According to r²SCAN, ScIn2GaN4 (scandium indium gallium nitride) [C2/m, monoclinic] has a lowest optical phonon at the zone centre (negative if imaginary) of 90.78 cm⁻¹, a mean electronic relative permittivity of 8.619 and a long-wavelength refractive index (mean over directions) of 2.936.
At the r²SCAN level, Mg2Hg4Se5S [Cm, monoclinic] (biaxial ε_∥ = +0.75%, (100) plane) shows a lowest optical phonon at the zone centre (negative if imaginary) of 22.44 cm⁻¹.
According to GGA-PBEsol, KErS2 (potassium erbium sulfide) [R-3m, rhombohedral] (remark: not the ground state) has a lowest optical phonon at the zone centre (negative if imaginary) of 99.82 cm⁻¹.
According to r²SCAN, ScGaN2 (scandium gallium nitride) [Cm, monoclinic] (uniaxial [010] strain of +1%) has a lowest optical phonon at the zone centre (negative if imaginary) of 135.7 cm⁻¹.
According to GGA-PBEsol, LiCuGa2O4 (lithium copper gallium oxide) [P-6m2, hexagonal] has a lowest optical phonon at the zone centre (negative if imaginary) of -207.8 cm⁻¹.
At the r²SCAN level, SrB2PtO6 [R-3, rhombohedral] (biaxial ε_∥ = +3%, (11-20) plane) shows a lowest optical phonon at the zone centre (negative if imaginary) of 103.8 cm⁻¹, a mean electronic relative permittivity of 4.125 and a long-wavelength refractive index (mean over directions) of 2.031.
At the HSE level, Zn2Cd3SSe4 [Imm2] (+1.5% biaxial strain in the (001) plane) shows a lowest optical phonon at the zone centre (negative if imaginary) of 41.71 cm⁻¹.
At the HSE level, NiAs-type AlAs [P63/mmc] (-1.2% biaxial strain in the (0001) plane) shows a lowest optical phonon at the zone centre (negative if imaginary) of 164.6 cm⁻¹.
According to SevenNet-0 (machine-learned potential), MgY2O4 (magnesium yttrium oxide) [Cmce, orthorhombic] has a lowest optical phonon at the zone centre (negative if imaginary) of -140.6 cm⁻¹.
According to r²SCAN, ZnPb2Se3 (zinc lead selenide) [P-3m1, trigonal] has a lowest optical phonon at the zone centre (negative if imaginary) of -41.24 cm⁻¹.
At the r²SCAN level, ZrNbP (zirconium niobium phosphide) [I4/mmm, tetragonal] shows a lowest optical phonon at the zone centre (negative if imaginary) of 132.7 cm⁻¹.
According to GGA-PBEsol, aluminum vanadate [F-43m, cubic] has a lowest optical phonon at the zone centre (negative if imaginary) of 25.88 cm⁻¹.
According to GGA-PBEsol, CaCd2Sb2 [P-3m1] has a lowest optical phonon at the zone centre (negative if imaginary) of 45.66 cm⁻¹.
At the HISS level, CsHgBiF6 [P312] shows a lowest optical phonon at the zone centre (negative if imaginary) of -35.70 cm⁻¹.
At the vdW-DF-C09 level, NbRuIrCo intermetallic [Pmmm, orthorhombic] (biaxial ε_∥ = +1.6%, (001) plane) shows a lowest optical phonon at the zone centre (negative if imaginary) of 139.0 cm⁻¹.
According to r²SCAN, SrMgSF2 [P4mm, tetragonal] has a lowest optical phonon at the zone centre (negative if imaginary) of 138.0 cm⁻¹, a mean lattice thermal conductivity at 300 K of 7.929 W/(m K), a lattice thermal conductivity across the c axis at 300 K of 8.538 W/(m K), a lattice thermal conductivity along the c axis at 300 K of 6.711 W/(m K) and a mean lattice thermal conductivity at 300 K with a single isotope of each element of 7.979 W/(m K).
At the SOGGA level, strontium hexafluorotitanate [R-3m, rhombohedral] (biaxially strained by -2.25% in the (0001) plane, cell otherwise fixed) shows a lowest optical phonon at the zone centre (negative if imaginary) of -73.54 cm⁻¹, a mean electronic relative permittivity of 2.754, a long-wavelength refractive index (mean over directions) of 1.660 and a birefringence (extraordinary less ordinary index) of 0.043.
According to LDA, LaPdSb (lanthanum palladium antimonide) [F-43m, cubic] has a lowest optical phonon at the zone centre (negative if imaginary) of 117.3 cm⁻¹.
According to HSE12s, CaZnP (calcium zinc phosphide) [C2/m, monoclinic] has a lowest optical phonon at the zone centre (negative if imaginary) of 124.3 cm⁻¹.
At the GGA-PBEsol level, WRu3O8 (tungsten ruthenium oxide) [Immm, orthorhombic] shows a lowest optical phonon at the zone centre (negative if imaginary) of -222.6 cm⁻¹.
At the r²SCAN level, Ga2AlP2As [P-3m1, trigonal] (at 1.5 GPa) shows a lowest optical phonon at the zone centre (negative if imaginary) of 55.86 cm⁻¹.
According to GGA-PBEsol, strontium fluoride [Pnnm, orthorhombic] has a lowest optical phonon at the zone centre (negative if imaginary) of 41.54 cm⁻¹.
At the PET-OMat-S (machine-learned potential) level, GaAl6As7 [R3m] shows a lowest optical phonon at the zone centre (negative if imaginary) of 37.96 cm⁻¹, a mean lattice thermal conductivity at 300 K of 40.57 W/(m K), a lattice thermal conductivity across the c axis at 300 K of 44.96 W/(m K), a lattice thermal conductivity along the c axis at 300 K of 31.79 W/(m K) and a mean lattice thermal conductivity at 300 K with a single isotope of each element of 40.78 W/(m K).
At the r²SCAN level, SrCd2PtPb intermetallic [I4mm, tetragonal] shows a lowest optical phonon at the zone centre (negative if imaginary) of 44.98 cm⁻¹.
At the r²SCAN level, LiAlI4 [I-4] (-1.5% biaxial strain in the (100) plane, other dimensions held) shows a lowest optical phonon at the zone centre (negative if imaginary) of 32.61 cm⁻¹.
According to HSEsol, tantalum monoboride [Cmcm, orthorhombic] (biaxial ε_∥ = -0.8%, (001) plane) has a lowest optical phonon at the zone centre (negative if imaginary) of 174.2 cm⁻¹.
According to r²SCAN, SrO3 (strontium oxide) [Aea2, orthorhombic] has a lowest optical phonon at the zone centre (negative if imaginary) of 62.28 cm⁻¹.
According to GGA-PBEsol, InGa2Ge (indium gallium germanide) [R-3m, rhombohedral] has a lowest optical phonon at the zone centre (negative if imaginary) of 11.14 cm⁻¹.
At the HSE level, La2Ge2Se [R-3m, rhombohedral] shows a lowest optical phonon at the zone centre (negative if imaginary) of 88.07 cm⁻¹.
According to PET-OMAD-S (machine-learned potential), Sc3ZnS (scandium zinc sulfide) [Pm-3m, cubic] has a lowest optical phonon at the zone centre (negative if imaginary) of 57.81 cm⁻¹.
At the LDA level, bismuth selenobromide [P21/m, monoclinic] shows a lowest optical phonon at the zone centre (negative if imaginary) of 29.06 cm⁻¹.
According to HSE, ottemannite (tin sesquisulfide) [Pnma, orthorhombic] (uniaxial [010] strain of +1%) has a lowest optical phonon at the zone centre (negative if imaginary) of 23.04 cm⁻¹.